According to r2SCAN on HSE06 geometries, a chromium interstitial defect complexed with germanium at a substitutional site in Si (elemental silicon) (charge +1, spin 5/2, about C2v symmetry, nucleus: Si with 3 Si at 2.33 to 2.41 Å, 1 Ge at 2.46 Å and 1 Cr at 2.49 Å, 2.49 Å from the atom with the most spin, mean of 2 alike) has an atomic spin population (Voronoi partitioning) of 0.104 electrons.